DFT results

compound; symmetry; system; theory; remark; γ_surf [J/m2]
Sc3RhCo2Ge3; Amm2; (010) surface, 16.6 Å film; HSE06; doubtful: it includes the strain energy of another functional's geometry; 2.20
BaPtBi₃ (010) surface; No. 31; 13.1 Å thick film; vdW-DF-C09; doubtful: it includes the strain energy of another functional's geometry; 0.54
Ga₄NP₂As (112̄0) surface; No. 156; 3.7 Å thick film; PET-OMat-S (machine-learned potential); -; 0.26
LaNiAgSi₂ (100) surface; No. 129; 4.2 Å thick film; PET-OMat-S (machine-learned potential); -; 1.18
VCo₂Ga₃ (110) surface; No. 123; 7.9 Å thick film; SOGGA; doubtful: it includes the strain energy of another functional's geometry; 1.96
NbIr₄Al₅ (101) surface; No. 123; 8.7 Å thick film; r2SCAN+SOC; doubtful: it includes the strain energy of another functional's geometry; 2.75
K₂VCl₃F (010) surface; No. 71; 4.9 Å thick film; PET-OMat-S+D3(BJ) (machine-learned potential); not the ground state; 0.35
Pt₄AgCu₅ (101) surface; No. 123; 10.8 Å thick film; EAM (force field); -; 2.22
Fe2CoPtNi2; P4mm; (110) surface, 5.5 Å film; r2SCAN; doubtful: it includes the strain energy of another functional's geometry; 2.26
CdPbAsP (010) surface; No. 9; 12.9 Å thick film; PET-OMat-S (machine-learned potential); -; 0.41
Ta₂Ru (001) surface; No. 139; 9.7 Å thick film; PET-MAD-S 1.6 (machine-learned potential); -; 3.99
Pd₂AgSb (110) surface; No. 225; 11.4 Å thick film; HSE06; doubtful: it includes the strain energy of another functional's geometry; 0.81
NbPd₂Al₃ (101) surface; No. 123; 14.1 Å thick film; LDA; doubtful: it includes the strain energy of another functional's geometry; 2.17
Mo₄GaGeC₂ (112̄0) surface; No. 187; 6.2 Å thick film; PBEsol; -; 2.46
WCoGe (101̄0) surface; No. 189; 5.2 Å thick film; HSE12s; doubtful: it includes the strain energy of another functional's geometry; 1.73
Sc₃GeS₂ (112̄0) surface; No. 164; 3.7 Å thick film; r2SCAN; -; 1.17